Simulation summary

compound	space group	theory	theoretical density [g/cm^3]	formation energy with respect to competing phases [meV atom⁻¹]	cohesive energy [eV atom⁻¹]
MgGaI$_{3}$ (magnesium gallium iodide)	#62	r²SCAN	4.34	55	2.51